With MACE-MPA-0 (machine-learned potential), we obtain for IrPtSi2 (space group #31) a minimum optical phonon frequency ω_min at the Γ point (imaginary modes negative) of 52.84 cm^-1.